First-principles data

[r2SCAN meta-GGA] RbNdP4O12 in C2/c, #15: electronic permittivity = 2.58, ionic permittivity = 4.37, refractive index = 1.61, birefringence = 0.005, reflectance below the gap = 0.054, electronic polarisability = 20.8 Å³ per formula unit